ScAsTe (space group Pnma), (010) surface, 3.9 Å film by MS1 => electron work function 4.72 eV
rhombohedral scandium(I) chloride (space group R-3m), sheet, 2-layer by rVV10 => electron work function 4.71 eV
trigonal In2Rh3Mg (space group P-3m1), (10-10) face, film thickness 7.7 Å by r2SCAN+D3(BJ)-ATM (remark: doubtful: the k-mesh, or the interpolation on it, may be too coarse) => electron work function 4.36 eV
trisilver tetroxide, (010) film, slab thickness of about 9 Å by AM05 => electron work function 6.03 eV